At the Boltzmann equation in r²SCAN, with Tl's mass set to 39 level, TlPb6BiNiSi6O21 (R3c, #161) (temperature: 300, mass of: Tl, mass: 39.0) (remark: without scattering by spins) shows a directionally averaged κL at 300 K from the r2SCAN phonon BTE with one element's mass altered of 0.70 W/mK, a largest principal value of the r2SCAN BTE lattice thermal conductivity tensor at 300 K with the mass of one element artificially altered of 0.91 W/mK, a lattice thermal conductivity along the least conductive direction at 300 K (BTE, r2SCAN, one element's atomic mass modified) of 0.60 W/mK, a ratio of maximum to minimum directional lattice thermal conductivity at 300 K from the Boltzmann transport equation with r2SCAN and an altered atomic mass for one element of 1.51, an isotopically pure average lattice thermal conductivity at 300 K (r2SCAN, BTE, one element's mass changed) of 0.71 W/mK and a r2SCAN phonon thermal conductivity in the a direction at 300 K from Boltzmann transport theory with one element's mass artificially altered of 0.60 W/mK.
At the GGA-PBEsol level, Na2TaN2 (sodium tantalum nitride) (P-3m1, #164) shows a calculated band gap Eg of 0.0 eV.
At the r²SCAN, for one domain at 0 K level, CaMgZn2O4 (calcium magnesium zinc oxide) (Pmn21, #31) shows an absolute c-axis piezoelectric strain coefficient d33 of 24.5 pC/N.
At the r²SCAN level, SiN2 (Pa-3) shows a magnetization M of 0.0 μB per atom.
According to Boltzmann transport with scattering in proportion to the density of states (r²SCAN's bands fitted to HSE06's, with spin-orbit coupling), ordered PtSn0.5Si0.5Se (R3, #146) (temperature: 900, bands: hse06) has a thermopower of the undoped material at 900 K with DOS-proportional scattering of 480 μV K⁻¹.
At the r²SCAN level, LiMg6B2 (lithium magnesium boride) (P3m1, #156) (spin-orbit: if heavy) shows a logarithmic average phonon frequency ω_log in r2SCAN, including any spin-orbit correction of 34.0 meV and a product λ⟨ω²⟩ of EPC constant and mean square phonon frequency in r2SCAN, with any SOC correction of 687 meV².
According to r²SCAN+U, CoAlO3 (R3c) (no spin) has a ΔEf of -2.3 eV atom⁻¹.
According to AMSET without the carriers' screening of phonons (r²SCAN's bands fitted to HSE06's, with spin-orbit coupling), LaHTe (P-6m2, #187) (temperature: 900, bands: hse06, carriers: electrons, doping: 19) has a S (AMSET, ne = 10¹⁹ cm⁻³, T = 900 K) of -289 μV K⁻¹, a peak n-type thermoelectric power factor S²σ at 900 K from AMSET of 16.3 μW/(cm K²), a peak n-type thermoelectric power factor S²σ at 900 K along the most favorable axis, from AMSET of 34.2 μW/(cm K²), a best-to-worst-axis S²σ ratio at 900 K from AMSET, at the electron concentration that maximizes the best-axis S²σ of 3.3 and a zT_max (n-type, 900 K, assumed κ_lat) of 0.48.
At the r²SCAN level, the (110) surface of monoclinic BaBiO3 (C2/m) shows a surface energy of 0.5 J m⁻².
At the a learned potential, quasi-harmonic to first order, on a structure that the potential relaxed and DFT didn't level, Ba4Os6O19 (barium osmium oxide) (I23, #197) shows a thermal expansion coefficient along the c axis at 300 K from a machine-learned potential of 6.7 ppm/°C.
According to r²SCAN, Ca2Y4Zn3 intermetallic (I4/mmm, #139) has a theoretical density of 4.17 g/cc, an energy relative to the most stable decomposition products of 32 meV atom⁻¹, a cohesive energy (E_coh) of 3.01 eV atom⁻¹ and a density of states at the Fermi level of 0.62 per eV per atom.
According to r²SCAN+rVV10, PbBi8Se (lead bismuth selenide) (Imm2, #44) (remark: only rough, in a semimetal) has an ωp,mid/ωp,max (principal values) of 0.49.
According to r²SCAN+rVV10, LiSnBi2Sb (R-3m) has a volume of 30 A^3/atom.
At the r²SCAN+U level, Tm3Ni2TaO9 (P21/c) (remark: 4f levels left out) shows a calculated band gap Eg of 3.1 eV.
According to r²SCAN, GePN3 (Cc, #9) has a K0 of 121 GPa.
According to r²SCAN, the (10-3) face of Ga2AlAs3 (gallium aluminum arsenide) (C2, #5) has an E_vac − E_VBM of 5.3 eV.
At the r²SCAN level, Li6TaSe4Br3 (R3, #146) shows a K0 of 24 GPa.
At the HSE06 with spin-orbit coupling where it matters, at 300 K level, BeIn2S4 (beryllium indium sulfide) (Fd-3m, #227) shows a hole density-of-states effective mass (HSE06) of 10.33 m₀.
According to r²SCAN, Ti10GeSi5 (I422) has a volume of 15 A^3/atom.
According to TASK, Mg7SiN6 (Ibam) has a calculated band gap Eg of 3.2 eV.
At the r²SCAN level, K2Tl2Al3Si3O12Cl(211) surface (P23, #195) (remark: perhaps lowered by a distortion) shows a surface energy of 0.9 J m⁻².
According to r²SCAN, vanadyl arsenate (C2, #5) has a magnetization M of 0.0 μB per atom.
At the r²SCAN+rVV10 level, Bi4Ti4O13Se (I-4) shows a theoretical density of 7.00 g/cc and a cohesive energy (E_coh) of 5.39 eV atom⁻¹.
At the r²SCAN level, Mg6P3N (Ia-3) shows a volume of 19 A^3/atom.